Task: estimate the r2SCAN with a full core hole result for an O atom (neighbours Ga at 1.84 Å (which has 4 O), Zn at 2.02 Å (4 O), In at 2.03 Å (4 O); 3.01 Å from the defect) at an O vacancy (charge 0; the missing O was bonded to 1 In and 2 Zn; nearest metals Zn at 1.7 Å, Zn at 1.7 Å, In at 2.5 Å, Ga at 3.6 Å and Zn at 3.6 Å) in a-InGaZnO4 model prepared by cooling at 270 K/ps (remark: such values missed their lab check; a learned potential made the glass).
Answer: change in oxygen K-edge X-ray absorption onset energy from that of the same atom without the defect -0.84 eV and O K-edge XAS centroid shift vs. the same atom in the defect-free structure -0.07 eV